rev-vdW-DF2 predicts that MoBr4* + SiCl3* → MoBr3* + SiBrCl3* on tetragonal MoSi2(112) (Si termination) (remark: close to its periodic image, so may depend on the cell's size; further bonds break past the saddle) has a Mo-Br distance in the transition state (breaking bond) of 3.40 Å, a Br-Si distance in the transition state (forming bond) of 2.72 Å, a magnitude of the transition state's imaginary frequency (rigid slab) of 60 cm-1, a net Bader charge on the adsorbate in the transition state of -1.54 e and a zero-point correction to the forward barrier of -0.02 eV. rev-vdW-DF2 predicts that the elementary step Mo(HBr)NBr* → MoNBr* + HBr* on the Mo/N termination of β-Mo2N(001) has a Mo-Br distance in the transition state (breaking bond) of 3.10 Å, a magnitude of the transition state's imaginary frequency (rigid slab) of 43 cm-1, a net Bader charge on the adsorbate in the transition state of -0.95 e and a zero-point correction to the forward barrier of -0.02 eV. rev-vdW-DF2 gives MoBr2* dissociation to MoBr* + Br* at the (111) surface of molybdenum (remark: the saddle is mainly another motion than the bond's breaking) a Mo-Br distance in the transition state (breaking bond) of 3.17 Å, a magnitude of the transition state's imaginary frequency (rigid slab) of 37 cm-1, a net Bader charge on the adsorbate in the transition state of -0.98 e and a zero-point correction to the forward barrier of -0.01 eV. rev-vdW-DF2 predicts that MoBr4* + SiI3* -> MoBr3* + SiBrI3* on Si-terminated Mo3Si (110) has a Mo-Br distance in the transition state (breaking bond) of 3.14 Å, a Br-Si distance in the transition state (forming bond) of 4.13 Å, a magnitude of the transition state's imaginary frequency (rigid slab) of 35 cm-1, a net Bader charge on the adsorbate in the transition state of -1.26 e and a zero-point correction to the forward barrier of 0.00 eV.